- In2CS [P3m1]: PBE+D3(BJ) lowest optical phonon at the zone centre (negative if imaginary) 62.83 cm⁻¹
- trigonal WMoS2Se2 [P3m1, No. 156], -1.2% biaxial strain in the (0001) plane: GFN1-xTB (tight binding) lowest optical phonon at the zone centre (negative if imaginary) 22.95 cm⁻¹
- monoclinic Cd3Zn3SeTe5 [Cm, No. 8]: Stillinger-Weber (force field) lowest optical phonon at the zone centre (negative if imaginary) 48.12 cm⁻¹
- MgCrO4 [I41/amd]: MACE-MPA-0 (machine-learned potential) lowest optical phonon at the zone centre (negative if imaginary) 64.42 cm⁻¹